| compound | space group | method | remark | ΔHf [eV/atom] |
|---|---|---|---|---|
| Be3CdSe2Te2 | Fmm2 | PBEsol+D3(BJ) | doubtful: it includes the strain energy of another functional's geometry | -0.41 |
| MgCdMo2N4 | P-3m1 | PET-OMat-S (machine-learned potential) | - | -0.47 |
| LaCuGa6 | P4/mmm | DFT-PBEsol | - | -0.42 |
| VGe2I6 | C2/m | DFT-r2SCAN | doubtful: it includes the strain energy of another functional's geometry | -0.65 |
| AlZn2LiO4 | No. 121 | DFT-PBEsol | - | -2.11 |
| TlBa2NaI6 | No. 146 | PBEsol+D3 | doubtful: it includes the strain energy of another functional's geometry | -1.83 |
| SnPbSe4O12 | P-1 | MACE-MPA-0 (machine-learned potential) | - | -1.09 |
| Ti2PdCoZn2In2 | P-4m2 | r2SCAN+rVV10 | - | -0.26 |